Simulation summary

compound	symmetry	case	theory	result
tetragonal ordered TiIn0.8Ga0.2	P4/mmm	-1.5% uniaxial strain parallel to [110]	r²SCAN	average DOS within approximately ±0.2 eV of the Fermi level 0.717 states/eV per atom; energy difference ΔE with respect to the unstrained lattice 1.662 meV per atom; tension-positive uniaxial stress -1.867 GPa
orthorhombic cadmium tellurate (CdTeO4)	Pmn21	-	MACE-MPA-0 (machine-learned potential)	compression modulus 41 GPa